DFT results

At the PBE level, TaNbN2 (space group P-6) (-0.8% biaxial strain in the (0001) plane) shows a lattice constant a of 5.194 angstrom, a cell length c of 5.854 angstrom, a mass per unit volume of 10.99 g/cm3, an avg. NN distance rNN of 2.086 angstrom, a shortest Ta–X distance (X in the first shell) of 2.158 angstrom and a largest Ta–ligand distance in the first coordination shell of 2.167 angstrom.
At the PBEsol level, Sn4S5Se3 (space group Cm) (-3% biaxial strain in the (001) plane) shows a lattice constant a of 12.38 angstrom, a unit-cell edge length b of 7.325 angstrom, a cell length c of 7.369 angstrom, a mass per unit volume of 5.194 g/cm3, an avg. NN distance rNN of 2.589 angstrom and a shortest Sn–X distance (X in the first shell) of 2.552 angstrom.
According to r2SCAN, rhombohedral CN4Nb5 (space group No. 166) (at p = 20 GPa) has a lattice constant a of 3.077 angstrom, a cell length c of 37.56 angstrom, a mass per unit volume of 8.612 g/cm3, an avg. NN distance rNN of 2.159 angstrom, a shortest N–X distance (X in the first shell) of 2.155 angstrom and a largest N–ligand distance in the first coordination shell of 2.224 angstrom.
According to PBE, orthorhombic FeGeMn2 (space group No. 40) has a lattice constant a of 4.163 angstrom, a unit-cell edge length b of 8.935 angstrom, a cell length c of 5.133 angstrom, a mass per unit volume of 8.292 g/cm3, an avg. NN distance rNN of 2.494 angstrom and a shortest Mn–X distance (X in the first shell) of 2.469 angstrom.
At the PBEsol level, trigonal Cr2MoN4W (space group No. 156) (biaxially strained by -1.2% in the (0001) plane) (remark: doubtful) shows a lattice constant a of 2.740 angstrom, a cell length c of 21.68 angstrom, a mass per unit volume of 10.36 g/cm3, an avg. NN distance rNN of 2.056 angstrom, a shortest Mo–X distance (X in the first shell) of 2.141 angstrom and a largest Mo–ligand distance in the first coordination shell of 2.207 angstrom.
At the PBE level, TiV2NbO8 (space group Cmmm) (-0.5% uniaxial strain along [100]) shows a lattice constant a of 6.546 angstrom, a unit-cell edge length b of 6.613 angstrom, a cell length c of 5.945 angstrom, a mass per unit volume of 4.783 g/cm3, an avg. NN distance rNN of 1.961 angstrom and a shortest O–X distance (X in the first shell) of 1.926 angstrom.
At the PBE level, tetragonal CdIn2O6Si (space group No. 123) (at p = 8 GPa) shows a lattice constant a of 3.874 angstrom, a cell length c of 7.734 angstrom, a mass per unit volume of 6.670 g/cm3, an avg. NN distance rNN of 2.001 angstrom, a shortest O–X distance (X in the first shell) of 1.657 angstrom and a largest O–ligand distance in the first coordination shell of 1.937 angstrom.
At the r2SCAN level, monoclinic GeSi10Sn (space group No. 8) shows a lattice constant a of 14.57 angstrom, a unit-cell edge length b of 3.903 angstrom, a cell length c of 9.372 angstrom, a mass per unit volume of 3.062 g/cm3, an avg. NN distance rNN of 2.373 angstrom and a lattice angle β of the conventional cell of 106.1 °.